triclinic Sb8Se5STe6 (P1, no. 1) by DFT-LDA (remark: doubtful: it includes the strain energy of another functional's geometry) => excess enthalpy over a mechanical mixture of P1 Sb4S3Te3 and P1 Sb4Se3Te3 0.263 meV/atom